[r2SCAN+D4] H2SiO [P-1]: lattice energy U_L = 74.2 kJ/mol
[r2SCAN+D4] aluminum bromide [P21/c]: lattice energy U_L = 81.0 kJ/mol
[r2SCAN+D4] boron trifluoride [P41212]: lattice energy U_L = 32.2 kJ/mol
[r2SCAN+D4] CNSF3 [Cmc21]: lattice energy U_L = 46.8 kJ/mol